Computed values

With DFT-r2SCAN, we obtain for Ca1 Cu1 Ga4 (Cmcm, orthorhombic) a magnetic moment of 0.00 μB per atom.

With DFT-r2SCAN, we obtain for HfZr2Ge2 (P4/mbm) a spectral width of the hyperbolic region of 0.00 eV, a chroma in the L*a*b* color space of 5, a L* of 74, a CIE a* of -2, a colour coordinate b* of 4 and a lowest plasma energy ħω_p over all polarisations of 3.04 eV.

Calculations on O9 V2 Zn4 (P21, monoclinic) with DFT-r2SCAN yield a magnetic moment of 0.00 μB per atom.

With r2SCAN+rVV10, we obtain for CdAs2 (I4122) a lattice thermal conductivity along the a axis at 300 K from the Boltzmann transport equation with r2SCAN of 2.73 W/m-K, a b-axis κl at T = 300 K obtained by solving the BTE with the r²SCAN functional of 2.73 W/m-K, a lattice contribution to the c-axis thermal conductivity at 300 K from Boltzmann transport theory at the r2SCAN level of 5.46 W/m-K, a thermal-conductivity-weighted median phonon mean free path at 300 K from r2SCAN BTE calculations of 63.3 nm, a κL (avg., isotopically pure, 300 K, r2SCAN-BTE) of 3.67 W/m-K and a proportion of heat-carrying phonon scattering due to four-phonon interactions in an r2SCAN BTE calculation at 300 K of 11.5 %.